Computed values

(2×1)-reconstructed Si(100) surface with each dimer atom capped by one F, surface Si atom (bonded to F and 3 Si, and to N of the adsorbate; 1.2 Å below the adsorbate-free surface's top heavy atom) beside intact adsorbed Zr(NMe2)4, adsorbed at a surface density of 0.85 × 10¹⁴ per cm² by PBEsol ΔSCF on r²SCAN+rVV10 geometries (remark: its lab check passed, but had no case like this; at best metastable, as a reacted form is lower) => EB(Si 2p3/2) (adsorbate-free surface E_vac = 0, calibrated to one experimental line) 106.65 eV, ΔEB(Si 2p3/2) relative to the substrate line 1.02 eV
bare Si0.5Ge0.5(100) slab with surface dimers buckled in a p(2 × 2) pattern, Si atom (bonded to 3 Cl and Si, and to Ge of the surface) of intact adsorbed Si2Cl6, adsorbed at a surface density of 0.82 × 10¹⁴ per cm² by r²SCAN ΔSCF on r²SCAN+rVV10 geometries (remark: its lab check passed, but had no case like this; one random arrangement of the alloy; at best metastable, as a reacted form is lower) => EB(Si 2p3/2) (adsorbate-free surface E_vac = 0, calibrated to one experimental line) 106.71 eV, ΔEB(Si 2p3/2) relative to the substrate line 2.50 eV, Si 2p3/2 BE shift from the substrate line (initial-state part only) 1.91 eV, final-state contribution to the Si 2p3/2 core-level shift relative to the substrate peak 0.59 eV
pristine (10-10) facet of β-phase Si3N4, surface Si atom (bonded to 3 N, and to Cl of the adsorbate; 0.3 Å above the adsorbate-free surface's top heavy atom) beside intact adsorbed SiMe3Cl, adsorbed at a surface density of 0.76 × 10¹⁴ per cm² by r²SCAN ΔSCF on r²SCAN+rVV10 geometries (remark: its lab check passed, but had no case like this; at best metastable, as a reacted form is lower) => EB(Si 2p3/2) (adsorbate-free surface E_vac = 0, calibrated to one experimental line) 108.23 eV, ΔEB(Si 2p3/2) relative to the substrate line 0.84 eV, Si 2p3/2 BE shift from the substrate line (initial-state part only) 0.83 eV, final-state contribution to the Si 2p3/2 core-level shift relative to the substrate peak 0.01 eV